Task: estimate the DFT (r2SCAN) result for an O atom (bonded to 2 In and 2 Zn; 3.26 Å from the defect) at interstitial H (charge +1; as a hydroxyl; nearest metals Ga at 2.3 Å, Zn at 2.5 Å, Zn at 2.5 Å, In at 2.6 Å and Zn at 2.7 Å) in a-InGaZnO4 (remark: such values missed their lab check; a learned potential made the glass).
Answer: quadrupole coupling C_Q of ¹⁷O 3.32 MHz and field-gradient asymmetry η 0.19